Computed values

| formula | symmetry | case | theory | remark | surface energy [J/m²] |
|---|---|---|---|---|---|
| B11 TiCu(001) surface | - | 11.9 Å thick film | PBE | - | 2.5 |
| Pb₅S₄Te(110) surface | I4/m | 13.4 Å thick film | PBE | doubtful: it includes the strain energy of another functional's geometry | 0.3 |